Crystal  Case  Method  Remark  ΔE vs. AcB CbA stacking [meV per unit cell]  Interlayer separation measured between the facing planes of atoms [angstrom]
bilayer of ZrSSe (S-Zr-Se from the bottom) on ZrSSe (Se-Zr-S from the bottom) with its upper layer shifted 5/12 of the cell's long diagonal from AcB BaC stacking  sites lettered from the bottom, anions in capitals, AcB CbA is at 1/3  r2SCAN+rVV10  not checked against measurements  3.49  3.153
bilayer of PtSSe (S-Pt-Se from the bottom) on PtSSe (Se-Pt-S from the bottom) midway between AcB CbA and AcB AcB stacking  sites lettered from the bottom, anions in capitals  r2SCAN+rVV10  not checked against measurements  8.48  3.001